Relaxed structures from a DFT study of the reaction (Cp)* → cyclo[CCHCHCHCH]* + H* on Ir(211) precovered with 5.5 O per nm²

They can include metastable forms and reference structures, such as a clean host or a free molecule. Learned potentials proposed many of the starting structures, and made any amorphous part.

A slab (Ir72O6), relaxed in rev-vdW-DF2 with the first 36 atoms held:
78
Lattice="10.5678 0 0 -2.1136 10.3543 0 0 0 25" pbc="T T F"
Ir 9.511 0.863 6
Ir 7.397 2.589 6
Ir 5.284 4.314 6
Ir 3.17 6.04 6
Ir 1.057 7.766 6
Ir -1.057 9.492 6
Ir 3.523 0 6.788
Ir 1.409 1.726 6.788
Ir -0.705 3.451 6.788
Ir 7.75 5.177 6.788
Ir 5.636 6.903 6.788
Ir 3.523 8.629 6.788
Ir 5.988 0.863 7.575
Ir 3.875 2.589 7.575
Ir 1.761 4.314 7.575
Ir -0.352 6.04 7.575
Ir 8.102 7.766 7.575
Ir 5.988 9.492 7.575
Ir 0 0 8.363
Ir 8.454 1.726 8.363
Ir 6.341 3.451 8.363
Ir 4.227 5.177 8.363
Ir 2.114 6.903 8.363
Ir 0 8.629 8.363
Ir 2.466 0.863 9.151
Ir 0.352 2.589 9.151
Ir 8.806 4.314 9.151
Ir 6.693 6.04 9.151
Ir 4.579 7.766 9.151
Ir 2.466 9.492 9.151
Ir 7.045 0 9.938
Ir 4.932 1.726 9.938
Ir 2.818 3.451 9.938
Ir 0.705 5.177 9.938
Ir -1.409 6.903 9.938
Ir 7.045 8.629 9.938
Ir 9.49 0.851 10.722
Ir 7.382 2.567 10.707
Ir 5.271 4.297 10.711
Ir 3.154 6.019 10.707
Ir 1.041 7.746 10.71
Ir -1.073 9.469 10.704
Ir 1.392 1.704 11.465
Ir 9.857 3.45 11.45
Ir 7.732 5.159 11.463
Ir 5.61 6.896 11.488
Ir 3.513 8.608 11.471
Ir 1.401 10.324 11.489
Ir 6.003 0.876 12.271
Ir 3.878 2.613 12.277
Ir 1.761 4.313 12.289
Ir -0.343 6.043 12.293
Ir 8.111 7.775 12.296
Ir 6.004 9.492 12.288
Ir 0.009 0.016 13.107
Ir 8.453 1.749 13.14
Ir 6.365 3.452 13.118
Ir 4.239 5.191 13.117
Ir 2.095 6.892 13.079
Ir 0.008 8.633 13.103
Ir 2.447 0.847 13.762
Ir 0.333 2.564 13.761
Ir 8.797 4.305 13.764
Ir 6.673 6.038 13.762
Ir 2.46 9.523 13.835
Ir 4.561 7.715 13.856
Ir 6.977 0.113 14.593
Ir 4.937 1.726 14.584
Ir 2.789 3.467 14.644
Ir 7.15 8.579 14.63
Ir 0.726 5.141 14.662
Ir 9.141 6.888 14.656
O 3.657 8.792 15.31
O 6.28 9.929 15.74
O 4.115 2.715 15.939
O 1.89 4.443 16.043
O -0.189 6.215 15.974
O 8.201 7.852 16.07
